First-principles data

Calculations on Cs$_{4}$ZnP$_{2}$ (R$\bar{3}$m) with SevenNet-l3i5+D3(BJ) (machine-learned potential) yield a volume of 44 Å³/atom.
Calculations on Mg2CdHg2Te5 (R3m) with DFT (PBEsol) (remark: without LO-TO splitting) yield a highest zone-center phonon of 264 cm-1.
With PET-OMat-S (machine-learned potential), we obtain for CdHgZn$_{2}$Te$_{4}$ (Cm) (-1% uniaxial strain along [100]) a lowest optical phonon at the zone centre (negative if imaginary) of 24.47 cm⁻¹.
Calculations on KBa$_{2}$AsO$_{5}$ (Immm) with GAM yield a mean electronic relative permittivity of 3.928 and a long-wavelength refractive index (mean over directions) of 1.982.